First-principles data

- Tl2InH3F6 in C2/m: DFT-r2SCAN (remark: doubtful: the cell and its end members may not have kept one structure) mixing enthalpy with respect to R-3m TlHF2 and R-3m InHF2 -0.159 meV per atom